| Crystal | Symmetry | System | Theory | Substitution energy [eV] |
|---|---|---|---|---|
| Si$_{3}$C$_{2}$Ge | P2$_{1}$, #4 | Bi incorporated on the Ge sublattice, 1 in every 4 substituted | DFT-PBEsol | 1.72 |
| K2MgZnF6 | I4/mmm | Cs substituting for K, 1 in 6 | PBE+D4 | 0.46 |